| Crystal | Symmetry | Method | Result |
|---|---|---|---|
| LaPdF7 | #14 | DFT (r2SCAN) | electrons per atom (filled shells, La 5d) 0.9; band centre from the valence band top (filled shells, La 5d) -2.87 eV; electrons per atom (filled shells, La 4f) 0.2; band centre from the valence band top (filled shells, La 4f) -2.12 eV; electrons per atom (filled shells, Pd 4d) 7.5; band centre from the valence band top (filled shells, Pd 4d) -3.29 eV |
| C24H28LiN8S4Sm | #82 | r2SCAN+rVV10 | electrons per atom (filled shells, Sm 5d) 1.5; band centre from the valence band top (filled shells, Sm 5d) -2.08 eV; electrons per atom (filled shells, C 2p) 2.7; band centre from the valence band top (filled shells, C 2p) -5.40 eV; electrons per atom (filled shells, N 2p) 3.6; band centre from the valence band top (filled shells, N 2p) -4.36 eV |